DFT results

[HSEsol] Cs2Al2TeSe3 [C2/c]: enthalpy of formation = -1.2 eV/atom
[DFT-r2SCAN] CsAlO2 [Fd-3m]: enthalpy of formation = -2.8 eV/atom
[DFT-HSE06] KTlF4 [P-6]: theoretical electronic band gap = 3.9 eV
[DFT-r2SCAN] LaRh2In3 [P6/mmm]: enthalpy of formation = -0.6 eV/atom
[r2SCAN+rVV10] MgAl2H8 [P1]: atomic volume = 10 A^3/atom
[r2SCAN+D4] C5H2NCl5 [P1]: volumetric mass density = 1.78 g cm⁻³, formation energy with respect to competing phases = 202 meV/atom
[DFT-r2SCAN] Ca4PtAu2Pb [P4/mmm]: magnetic moment = 0.0 μB/atom
[r2SCAN+rVV10] As8S14 [P-1]: enthalpy of formation = -0.1 eV/atom